Q: What does r2SCAN+U+rVV10 give for MnTiI5 [P2/c, monoclinic]?
A: The atomic volume is 36.4 Å^3/atom.

Q: What does optB86b-vdW give for A7 P?
A: The ΔHf is 0.01 eV per atom.
As measured, P (phase not stated) has a formation enthalpy of -0.182 eV/atom (relative to solid P4).

Q: What does r²SCAN give for Ta2Ni9Zn [R-3m, rhombohedral]?
A: The ΔHf is -0.25 eV per atom.

Task: estimate the GGA-PBE result for RhGeS [P2_1/c, monoclinic].
Answer: atomic volume 16.8 Å^3/atom